Calculated properties

With transition-state theory on rev-vdW-DF2//r2SCAN+rVV10, we obtain for the reaction EtOH → OEt* + H* (by O-H scission, with the H going to the surface's N; EtOH = ethanol) on bare cubic TaN(100), distorted (1.54 nm² cell, gas at 10 Pa) (remark: this method missed its lab check on sticking probabilities; a structure isn't fully relaxed; its electronic state is in doubt; the ideal slab's distortion is peculiar to this cell; the product can fall back, so it assumes a further step that takes 1 s) a log₁₀ of the net reaction rate per surface site (s⁻¹) at 150 °C, side reactions ignored of 4.5, a log₁₀ of the net reaction rate per surface site (s⁻¹) at 250 °C, side reactions ignored of 2.2, a log₁₀ of the net reaction rate per surface site (s⁻¹) at 350 °C, side reactions ignored of -0.3 and a log₁₀ of the net reaction rate per surface site (s⁻¹) at 450 °C, side reactions ignored of -2.0.

Calculations on the reaction O-H* + ZnEt2 → O-ZnEt* + C2H6 (ZnEt2 = diethylzinc) at a full inhibitor layer of (dimethylamino)trimethylsilane (bound by SiMe3(NMe2) + H* → SiC3H9* + C2H7N; 2.5 per nm²), less one molecule per cell, on a-HfO2 (6.7 OH/nm²) (at a gas pressure of 10 Pa, in a 1.19 nm² simulation cell) with transition-state theory on rev-vdW-DF2//r2SCAN+rVV10 (remark: not checked against measurements; one patch of a glass that a learned potential made; with estimated vibrations) yield an Arrhenius activation energy of the reaction from the adsorbed state at 250 °C of 0.30 eV, a log10 of the forward rate constant from the adsorbed state (s⁻¹) at 250 °C of 10.3, a log10 of the reverse rate constant in s⁻¹ at 250 °C of 0.0, an Ea,des of the gaseous product at 250 °C (Arrhenius) of 0.19 eV, a log10 of the desorption rate constant of the gaseous product in s⁻¹ at 250 °C of 12.7 and a decadic logarithm of the reaction probability per incident molecule at 250 °C of -0.9.

Calculations on the reaction MoF6 → MoF5* + F* at a full inhibitor layer of butanethiol (bound by BuSH → C4H9S* + ½ H2; 6.1 per nm²) on bare W(110) (1.48 nm² cell) with optB88-vdW//r2SCAN+rVV10 (remark: not checked against measurements; other bonds change too; the inhibitors move aside, over an unknown barrier) yield a reaction energy from the separated reactants to the adsorbed products of -1.37 eV.

With optB88-vdW//r2SCAN+rVV10, we obtain for the reaction HfCp(NMe2)3 → C11H22HfN3* + H* (by C-H scission; HfCp(NMe2)3 = (cyclopentadienyl)tris(dimethylamido)hafnium) at a full inhibitor layer of octylphosphonic acid (bound by OctPO3H2 → PC8H18O3* + ½ H2; 5.7 per nm²) on bare Ru(0001) (1.57 nm² cell) (remark: not checked against measurements; a structure isn't fully relaxed; a surface atom is drawn up, over an unknown barrier; from a constrained structure, not a true saddle) a TS energy relative to separated reactants of 8.08 eV, an activation energy from the adsorbed state of 8.77 eV and an ETS(inhibited) − ETS(uninhibited), each at its best site of 10.26 eV.